{"formula": "ZrNb2Mo2 (001) surface", "sg": "Cmcm, No. 63", "case": "9.3 Å film", "xc": "DFT-LDA", "calculated bandgap energy [eV]": 0.0}
{"formula": "Y8Sb3Te4", "sg": "C2/m, No. 12", "case": "S on the Te site (S_Te) (site 3 of 3), 1 in 8", "xc": "HSEsol", "mean density of states in a window of roughly ±0.4 eV centred on E_F [states/eV per atom]": 0.366}
{"formula": "MnSe2O5", "sg": "C2/c", "xc": "HSE06 hybrid DFT", "max. atomic spin moment m_s [μ_B]": 4.458}
{"formula": "Na5HCl4 (11-20) surface", "sg": "R-3m, No. 166", "case": "7.8 Å film", "xc": "DFT (PBEsol)", "IP [eV]": 4.9}
{"formula": "MoSSe", "sg": "R3m, No. 160", "case": "2D sheet, 4 layers", "xc": "rVV10", "remark": "doubtful", "electron effective mass m* [m_0]": 0.77}
{"formula": "GaAl2AsSb2", "sg": "Cm, No. 8", "xc": "HLE17", "calculated width of the largest electronic gap close to E_F [eV]": 1.024, "calculated E_LUMO − E_HOMO [eV]": 1.024}
{"formula": "ZrW2MoN2", "sg": "P4mm, No. 99", "case": "B on the N site (B_N) (next to 1 Mo and 5 W), 25% B", "xc": "HSE06 hybrid DFT", "mean density of states in a window of roughly ±0.4 eV centred on E_F [states/eV per atom]": 0.417}
{"formula": "Ta4WSe10", "sg": "Cm, No. 8", "case": "2D sheet, 1 layer", "xc": "MS-B86bl", "mean density of states in a window of roughly ±0.2 eV centred on E_F [states/eV per atom]": 0.488}